First-principles data

Formula; Symmetry; System; Method; Remark; Smallest-magnitude principal value of the ⁴³Ca hyperfine tensor [MHz]; ⁴³Ca principal hyperfine constant A_2 (middle in magnitude) [MHz]; Ca-43 hyperfine principal value with the largest modulus [MHz]
beta-Ga2O3; C2/m; Ca on Ga's site next to In on Ga's site, charge +1, spin 1, on the Ga site with 6 O at a mean 2.00 Å and the Ga site with 6 O at a mean 2.00 Å, about C1 symmetry, nucleus: Ca with 6 O at 2.13 to 2.32 Å, part of the defect, 2.32 Å from the atom with the most spin; HSE06; the isotropic part lacks core polarization; 1.73; 2.36; 2.79
α-Al2O3; R-3c; Ca on Al's site next to Y on Al's site, charge 0, spin 1/2, about C1 symmetry, nucleus: Ca with 6 O at 2.04 to 2.47 Å, part of the defect, 2.47 Å from the atom with the most spin; HSE06; the isotropic part lacks core polarization; 2.73; 4.70; 4.83